With optB88-vdW//rev-vdW-DF2, we obtain for dissociation of adsorbed Ni(CH₂CHCH₂)₂ into adsorbed Ni(CH₂CHCH₂)(CH₂CCH₂) and adsorbed H on Ni-terminated δ-Ni₂Si(100), axes ordered b < a < c, at a SiCl precoverage of 8.6 nm⁻² (1.05 nm² of surface per periodic cell) (remark: this method puts whole depositions too far uphill; the surface itself rearranges; the layer rearranges into a lower form than its reference; an adsorbed state may be short-lived; the layer has a lower arrangement that the search missed) a ΔrE for separately adsorbed species of 1.46 eV.
Calculations on an O atom (bonded to 2 In and 2 Zn; 2.96 Å from the defect) at an O vacancy (charge 0; the missing O was bonded to 1 In and 2 Ga; nearest metals Ga at 1.6 Å, Ga at 1.8 Å, In at 2.5 Å, Ga at 3.0 Å and Zn at 3.2 Å) in amorphous oxide with a metal composition of In:Ga:Zn = 1:3:2 with HSE06 on r²SCAN geometries (remark: such values missed their lab check; a learned potential made the glass) yield a ¹⁷O NMR quadrupolar coupling parameter C_Q of -2.51 MHz.
Calculations on gaseous Ta(SH) (name: (sulfanyl)tantalum) with binary-encounter-Bethe (BEB) theory on G0W0 levels//ωB97X-D3(BJ) (remark: not checked against measurements; a ground state's spin is unsure) yield a kiz (Maxwellian, Te = 2 eV) of 1.8e-15 m³/s, a kiz (Maxwellian, Te = 3 eV) of 8.7e-15 m³/s, a kiz (Maxwellian, Te = 5 eV) of 3.6e-14 m³/s and a kiz (Maxwellian, Te = 10 eV) of 1.3e-13 m³/s.
With DFT (r2SCAN), we obtain for ZnTe (space group F-43m) doped with 5.6×10²⁰ cm⁻³ Na occupying 3.12% of the Zn sublattice (neutral dopant repeated periodically, cell clamped at the dopant-free r2SCAN+rVV10 lattice, SO coupling ignored) (remark: the same calculation in HSE06 missed its lab check) a Burstein–Moss shift of the undoped host at the same hole concentration in the rigid-band approximation of 0.290 eV, a rigid-band optical mass of the undoped host at the same hole density of 0.522 mₑ and an unscreened plasmon energy of the undoped host at matched hole density in the rigid-band approximation (RBA) of 1.21 eV.
Calculations on the recoil ejection of OH from the surface of α-cristobalite SiO₂(101) (4.9 F/nm²) with 0.6 HF/nm² added (COM kick to OH along the outward normal, E_recoil = 8.219 eV, 1 O-Si bond to slab, group's O at depth 0.61 Å from topmost atom, A_cell = 1.63 nm², T = 0 K, one run) with r²SCAN molecular dynamics yield an OH center-of-mass kinetic energy along the surface normal at 95.81 fs of 0.31 eV and an OH center-of-mass kinetic energy along the surface normal at 122.81 fs of 0.31 eV.
Calculations on the reaction O-H* + SnCl4 → O-SnCl3* + HCl (first ligand exchange) on hydroxylated wurtzite-phase ZnO(0001) surface, with 5.6 bridging OH per nm² (calculated in a cell of 1.08 square nanometers) with HSE06-D3(BJ)//r²SCAN+rVV10 (remark: other bonds change too; the polar slab has an unscreened field) yield a theoretical HOMO–LUMO gap of the thin slab after reaction (including surface states, any gaseous by-product removed) of 2.90 eV, a highest occupied level of the slab relative to the vacuum level after the reaction and removal of any gaseous product of -7.01 eV and an E_LUMO of the reacted slab vs. vacuum (any gas-phase product removed) of -4.11 eV.
Calculations on the etch step (*Ge)3GeH + MeOH(g) → (*Ge)3Ge(OCH3) + H2(g) (MeOH replacing H) on H-Ge(111) surface with each top Ge atom singly terminated (computational cell spanning 1.25 nm² in the surface plane) with HSE06-D3(BJ)//r²SCAN+rVV10 (remark: not checked against measurements) yield an E_ads = E(surface + reactant) − E(surface) − E(reactant) of -0.21 eV, a reaction energy from separated reactants to separated products of -0.02 eV, a reaction energy ΔEr (free reactants to adsorbed products, desorption excluded) of -0.10 eV and an E_des of the gaseous product of 0.08 eV.
With DFT (LDA), we obtain for Ga-Lu codoped zincblende AlN with 4.17% and 4.17% of the cations replaced, respectively (zero stress, one Al₄₄Ga₂Lu₂N₄₈ special quasirandom structure (SQS)) (remark: the same calculation in HSE06 missed its lab check) a theoretical Eg (counting any defect levels) of 3.17 eV.
With hybrid DFT (HSE06), we obtain for a vacancy of Ga next to interstitial H in beta-Ga2O3 (C2/m) (on the Ga site with 4 O neighbours at a mean 1.84 Å, net spin 1 μB at charge -1 and 0 μB at charge -2, in a metastable form at charge -2) (remark: the host also self-traps holes; such values missed their lab check) an emission FWHM at 0 K for hole capture in charge state -2 of 0.55 eV.
Calculations on an O vacancy near the a-Al₂O₃/monolayer-WSe₂ interface (4.3 Å from interface 2 in a-Al₂O₃, coordinated by 3 Al) with HSE06+D3(BJ) (remark: one site in one model; a metastable level; this method missed its lab check; includes rebonding) yield an ε_vert(0 → +1) − E_VBM(monolayer WSe₂) of -0.44 eV, a reorganization energy in the final charge state, q = 0 → +1 of 1.71 eV and a total mass-weighted displacement, +1/0 of 6.2 amu^½ Å.
With rev-vdW-DF2, we obtain for Ru(Me-amd)2(CO)2 adsorbed on Al-terminated RuAl(100) precovered with 13.6 H per nm² (1.61 nm² cell, Me-amd: N,N'-dimethylacetamidinate) (remark: this method missed its lab check on clean surfaces) a ΔE_ads (negative for stable adsorption) of -3.53 eV and an E_ads − E_ads(clean surface), positive if weaker of -1.34 eV.
With DFT (r2SCAN), we obtain for an In atom (bonded to 6 O; 3.52 Å from the defect) at an O vacancy holding two H (charge 0; as two H on metals; the missing O was bonded to 2 In and 2 Ga; nearest metals Ga at 2.0 Å, Ga at 2.0 Å, In at 2.6 Å, In at 2.6 Å and Ga at 3.5 Å) in indium gallium oxide (amorphous, 2 In per 1 Ga) (remark: such values missed their lab check, which had only other elements; a learned potential made the glass) a QCC C_Q for In-115 of -251 MHz and an asymmetry ηQ of the quadrupole coupling tensor of 0.61.
With DD-r²SCAN, we obtain for Hf on Al's site next to interstitial H in alpha-Al2O3 (R-3c) (net spin 1 μB at charge -1 and 0 μB at charge -2, in a metastable form at charge -1) (remark: such values missed their lab check) a ΔE_rel at q = -1, initial geometry q = -2 of 1.75 eV and a ΔE_rel at q = -2, initial geometry q = -1 of 2.37 eV.
With RPBE+D4, we obtain for Ti at the coincidence interface of Cu(111) with two sheets of 2H-MoS2 (1 solute per 1.04 nm², 19:12 surface unit cell match, twist angle 6.6°, MoS₂ strain -0.2% and -0.2%) (remark: not checked against measurements; an idealized interface, with no sites tried inside the MoS2) a solute segregation energy to the lowest-energy site from a substitutional site in bulk Cu (negative if bound) of -0.96 eV.
Calculations on a Zn atom (with a share of the trapped electrons; neighbours O at 1.96, 1.99 and 2.07 Å; nearest metal Ga at 2.55 Å; 1.65 Å from the defect) at an O vacancy (charge 0; the missing O was bonded to 1 Ga and 3 Zn; nearest metals Ga at 1.4 Å, Zn at 1.6 Å, Zn at 2.2 Å, Zn at 2.3 Å and Zn at 3.2 Å) in amorphous Ga-Zn oxide (Ga:Zn = 1:2) with DFT (r2SCAN) (remark: a learned potential made the glass) yield a s-electron gain inside the atomic sphere vs. the same atom with no defect of 0.05.
With transition-state theory on HSE06-D3(BJ)//r²SCAN+rVV10, we obtain for the etch step (*N)2(*NH)SiF + H2O(g) → (*N)(*NH)SiF(OH) + *NH (H2O breaking the Si-N back bond (to *N)) on a-Si₃N₄ (4.3 F nm⁻², 4.3 NH nm⁻²) (central Si with r(Si–F) = 1.59 Å and r(Si–N) = 1.69, 1.80, 1.84 Å before reaction, scissile bond 1.84 Å, A_cell = 1.16 nm²) (remark: r2SCAN+rVV10 missed its lab check on barriers; its edge-sharing tetrahedra may be unusually reactive; one patch of a glass that a learned potential made; one site of one small amorphous model; the surface is metastable, as it has a lower form) a base-10 logarithm of the reaction rate in s⁻¹ per unoccupied site, starting from the gaseous reactant at 1 Torr and 25 °C of -12.8, a base-10 logarithm of the reaction rate in s⁻¹ per unoccupied site, starting from the gaseous reactant at 1 Torr and 250 °C of -6.6, a base-10 logarithm of the reaction rate in s⁻¹ per unoccupied site, starting from the gaseous reactant at 1 Torr and 600 °C of -3.2, a log10(k/s⁻¹) for barrier crossing from the adsorbed state at 25 °C of -11.6, a log10(k/s⁻¹) for barrier crossing from the adsorbed state at 250 °C of -1.5 and a log10(k/s⁻¹) for barrier crossing from the adsorbed state at 600 °C of 3.8.
Calculations on the reaction SiHCl3* → SiHCl2* + Cl* on Ni/Si-terminated NiSi(111) precovered with 1.9 (Cp) per nm² (1.54 nm² cell) with rev-vdW-DF2 (remark: this method missed its lab check on clean surfaces' barriers; the surface itself rearranges; the layer rearranges into a higher form than its reference, and a lower one may exist; a lower path, on which other bonds change too, may exist; the clean surface was searched harder than the layer; the saddle is mainly another motion than the bond's breaking; the clean surface's cell may differ in width) yield a ΔEa,app (covered − clean), with gas-phase reference states of 0.24 eV.
Calculations on Ru(101̄0) slab, initially bare, with N surface coverage of 4.4 atoms per square nanometre (simulation cell with a 0.92 nm² cross-section parallel to the surface) with r²SCAN+rVV10 (remark: r2SCAN+rVV10's magnetism here may be an artefact) yield a Q_Bader (mean) of added N bound to 3 Ru of -0.88 e and an average N–Ru distance for added N with 3 bonded Ru neighbours of 1.927 Å.
Calculations on Mg at the coincidence interface of Mo(110) with N-terminated TiN(111) (substituting on the most open Mo site, one solute atom per 0.98 nm², matched at 14:13 surface cells, rotated by 0.8°, TiN strained by 0.2% and -2.7%) with DFT (r2SCAN) (remark: not checked against measurements; an idealized interface, with no sites tried inside the TiN) yield a ΔE_seg (bulk Mo substitutional reference, negative = exothermic segregation) of -0.13 eV.
Calculations on the reaction Si-O + H2 → Si-H + H-O of one molecule with one Si-O bond in amorphous-phase Zn₂SiO₄ (scission of one typical 1.6 Å bond, first shell of attacked Si: 4 O, of departing O: 1 Si + 2 Zn, O-centered angles involving this bond 96° and 149°) with transition-state theory on r²SCAN+rVV10 (remark: not checked against measurements; a learned potential made the glass; other bonds change too; may be several orders of magnitude too high; the search is unsure in glasses with a metal; reducing the cations instead may be far more favourable; the attacked bond doesn't fully break; no tunnelling or back reaction) yield a log10 of the reaction rate constant k in s⁻¹ at 25 °C, starting from the molecular precursor state beside the bond of -15.3 and a log10(r/s⁻¹) for the per-bond rate r at 25 °C and an equilibrium gas pressure of 1 bar of -23.8.
Calculations on an O atom (bonded to 2 In and 2 Zn; 2.97 Å from the defect) at an O vacancy with one H 4.0 Å away (charge +1; as H on metal; the missing O was bonded to 1 In and 2 Zn; the metals nearest to the vacant site are Zn at 1.8 Å, In at 2.2 Å, Zn at 2.3 Å, In at 2.8 Å and Ga at 3.1 Å) in amorphous InGaZnO4 (cooled at 270 K/ps) with DFT (r2SCAN) (remark: such values missed their lab check; a learned potential made the glass; includes a lasting rearrangement of the glass) yield a ¹⁷O NMR quadrupolar coupling parameter C_Q of 1.89 MHz and an asymmetry ηQ of the quadrupole coupling tensor of 0.80.
With PBE0-D4//rev-vdW-DF2, we obtain for solid Mg4(OiPr)4(Me)4 (crystalline molecular solid, P2/c symmetry, primitive-cell Z = 2) (remark: the same calculation in rev-vdW-DF2 missed its lab check on differences between like compounds; melting and decomposition are ignored; this method overstates metal-organics' vapor pressures, on average over tenfold) a decimal logarithm of the saturated vapour pressure in Pa at 25 °C of -2.3, a decimal logarithm of the saturated vapour pressure in Pa at 125 °C of 2.8, a decimal logarithm of the saturated vapour pressure in Pa at 175 °C of 4.5, a decimal logarithm of the saturated vapour pressure in Pa at 225 °C of 5.9 and a sublimation temperature at 1 Torr vapor pressure of 380 K.
With hybrid DFT (HSE06), we obtain for an N dangling bond (backed by two Si) with O in place of the N near the interface of Si3N4 on Si(001) (0.4 Å into the amorphous Si3N4 from interface 1) (remark: one site in one model) a net spin moment, q = 0 of 0.00 μ_B, a nearest-neighbour distance of the O atom (O–Si), q = 0 of 1.611 Å and an IAO partial charge on O (charge state 0) of -0.92 e.
With PBEsol on r²SCAN geometries, we obtain for vacancy-assisted rhodium migration in TaN (No. 187) (Ta sublattice, paired with V_Ta, rich limits at the elemental references or the onset of spontaneous vacancy formation, other compounds not considered) (remark: the same calculation in r2SCAN missed its lab check; diffusion in real samples may be far faster) an activation energy for diffusion including vacancy formation in the tantalum-rich limit of 6.50 eV and an activation energy for diffusion including vacancy formation in the nitrogen-rich limit of 3.83 eV.